Computed values

r²SCAN on HSE06 geometries predicts that Mg on In's site in bixbyite In2O3 (Ia-3) (charge 0, spin 1/2, on the In site with 6 O at a mean 2.19 Å, about C2 symmetry, nucleus: In with 6 O at 2.12 to 2.24 Å, 4.99 Å from the atom with the most spin, mean of 2 alike) (remark: a lower, rearranged state exists; the isotropic part lacks core polarization) has an isotropic ¹¹⁵In hyperfine coupling a of -13.9 MHz and an axial ¹¹⁵In hyperfine coupling b (A∥ = a + 2b) of 0.57 MHz.